Simulation summary

Calculations on PPd2Pt (space group Pnma, No. 62) with r2SCAN yield a C_abs/V of a small sphere in water (400–700 nm) of 18 μm²/μm³ and a C_abs/V of a small sphere in water (700–1350 nm) of 5.3 μm²/μm³.

Calculations on Ga5IrSc3 (space group Amm2, No. 38) with r2SCAN yield a C_abs/V of a small sphere in water (400–700 nm) of 12 μm²/μm³ and a C_abs/V of a small sphere in water (700–1350 nm) of 4.2 μm²/μm³.

With r2SCAN+rVV10, we obtain for ZrCl3 (space group P63/mcm) a C_abs/V of a small sphere in water (400–700 nm) of 11 μm²/μm³ and a C_abs/V of a small sphere in water (700–1350 nm) of 11 μm²/μm³.

With r2SCAN, we obtain for gadolinium dodecaboride (space group Fm-3m, No. 225) a C_abs/V of a small sphere in water (400–700 nm) of 11 μm²/μm³ and a C_abs/V of a small sphere in water (700–1350 nm) of 15 μm²/μm³.

Calculations on MoPd6Sn (space group P4/mmm, No. 123) with r2SCAN yield a C_abs/V of a small sphere in water (400–700 nm) of 11 μm²/μm³ and a C_abs/V of a small sphere in water (700–1350 nm) of 3.3 μm²/μm³.

Calculations on CaPtSi3Y (space group Imm2, No. 44) with r2SCAN yield a C_abs/V of a small sphere in water (400–700 nm) of 15 μm²/μm³ and a C_abs/V of a small sphere in water (700–1350 nm) of 7.2 μm²/μm³.

With r2SCAN, we obtain for Ga5Y2 (space group C2/m, No. 12) a C_abs/V of a small sphere in water (400–700 nm) of 11 μm²/μm³ and a C_abs/V of a small sphere in water (700–1350 nm) of 4.3 μm²/μm³.

With r2SCAN, we obtain for LaRu2Sn2Y (space group Cm, No. 8) a C_abs/V of a small sphere in water (400–700 nm) of 15 μm²/μm³ and a C_abs/V of a small sphere in water (700–1350 nm) of 5.0 μm²/μm³.

With r2SCAN+rVV10, we obtain for La2PtSe (space group R-3m, No. 166) a C_abs/V of a small sphere in water (400–700 nm) of 11 μm²/μm³ and a C_abs/V of a small sphere in water (700–1350 nm) of 14 μm²/μm³.

With r2SCAN+rVV10, we obtain for SSe3Te4Y8 (space group R-3m, No. 166) a C_abs/V of a small sphere in water (400–700 nm) of 30 μm²/μm³ and a C_abs/V of a small sphere in water (700–1350 nm) of 8.5 μm²/μm³.

Calculations on Ir4NiY5 (space group P4/mmm, No. 123) with r2SCAN yield a C_abs/V of a small sphere in water (400–700 nm) of 24 μm²/μm³ and a C_abs/V of a small sphere in water (700–1350 nm) of 5.0 μm²/μm³.

Calculations on CoMg3Rh2Sn3 (space group P-62m, No. 189) with r2SCAN yield a C_abs/V of a small sphere in water (400–700 nm) of 18 μm²/μm³ and a C_abs/V of a small sphere in water (700–1350 nm) of 4.8 μm²/μm³.